DFT results

* orthorhombic intermetallic Y2HgGa3 (space group #69), spin polarization neglected: r²SCAN energy of formation -0.65 eV per atom
* hexagonal intermetallic Mg2Ni3Sn (space group #194): r²SCAN net moment 0.00 μB per atom
* freboldite (cobalt(II) selenide): r2SCAN+rVV10 energy of formation -0.24 eV per atom [measured: formation enthalpy = -14.6 kcal/mol (298 K)]
* Fe2OsO6 (space group P-31m): r²SCAN energy of formation -1.39 eV per atom
* tetragonal nickel manganese germanide (Ni2MnGe) (space group #139): r²SCAN largest atomic moment 3.66 μB, magnetisation 1.17 T, size of the spin polarisation at Fermi level 6 %, lead of parallel spins over the best other order 54 meV per magnetic atom
* rhombohedral InAl(BO3)2 (space group #148): r²SCAN volume 9.1 Å³ per atom
* trigonal Ni2Os(CN)6 (space group #162): PBEsol calculated least direct gap 0.77 eV
* orthorhombic titanium iron silicide (TiFe5Si4) (space group #71): PBE volume 10.9 Å³ per atom
* LiPd2AlO6 (space group C2/m): r2SCAN+rVV10 energy of formation -1.47 eV per atom
* Ba2BiO4 (space group C2/m), no spin: r²SCAN calculated least direct gap 0.83 eV
* orthorhombic sodium lanthanum hafnium oxide (NaLaHf2O6) (space group #44): r2SCAN+rVV10 volume 13.2 Å³ per atom
* cubic actinium gold arsenide (Ac3Au3As4) (space group #220): HSE06 calculated least direct gap 0.65 eV
* monoclinic NH4FeS2 (space group #12): r2SCAN+rVV10 density 2.33 g/cm³, energy above competing phases -40 meV/atom, cohesive energy 3.63 eV/atom
* orthorhombic gadolinium rhodium silicide (GdRhSi) (space group #62): r²SCAN volume 18.2 Å³ per atom
* trigonal potassium lanthanum iron oxide (KLaFe4O8) (space group #162): r2SCAN+U volume 14.6 Å³ per atom
* rhombohedral thallium chromium sulfide (TlCrS2) (space group #160): r2SCAN with spin-orbit coupling in second variation anisotropy constant K in r2SCAN -0.01 MJ/m³, anisotropy energy per magnetic atom in r2SCAN -0.004 meV, orbital moment of the most magnetic atom in r2SCAN -0.022 μB
* orthorhombic cesium gold arsenide (Cs2AuAs) (space group #63): HSE06 calculated band gap 1.38 eV
* monoclinic Y(CO3)(OH)·H2O (space group #4): r²SCAN electronic permittivity by r2SCAN 2.74
* MnSi2B2O8 (space group P321): r2SCAN+U volume 10.1 Å³ per atom
* ε-vanadyl phosphate (space group #9): r2SCAN+U net moment 0.00 μB per atom
* BaZnO2 (space group P63/mmc): r²SCAN net moment 0.00 μB per atom
* monoclinic cesium thallium aluminum hydride (Cs2TlAlH6) (space group #12), spin polarization neglected: r²SCAN density 3.69 g/cm³, cohesive energy 2.32 eV/atom
* orthorhombic europium hafnium sulfide (EuHfS3) (space group #62): r²SCAN volume 22.6 Å³ per atom
* monoclinic copper gold iodide (CuAuI4) (space group #13): PBE energy of formation -0.09 eV per atom